{"formula": "HfO2: monoclinic HfO2 with 2 Ta added, and 2 Hf and 1 O removed, in charge state +2, structure 96b539", "xc": "PBEsol", "E − E_initial [eV]": -0.38}
{"formula": "Si: the Si(001) surface with 1 Al, 2 O and 1 H added, structure 831c7d", "xc": "PBEsol", "E − E_initial [eV]": 0.61}